First-principles data

formula  case  method  remark  CN of Si to the surface (remaining bonds, excluding ligands)
amorphous SiO2 with 1.4 free OH per nm²  top Si atom (originally bonded to 4 O) carrying 4 CF3COO (the surface has 4 H on its O atoms), cell area 1.45 nm²  r²SCAN+rVV10  a state is an ion pair, not a neutral adsorbed molecule; a state may be metastable; another Si also takes a fifth neighbour, which the equation doesn't show; crowded by its periodic images; one patch of a glass that a learned potential made; the site is in a strained three-membered ring; the surface is metastable, as it has a lower form  0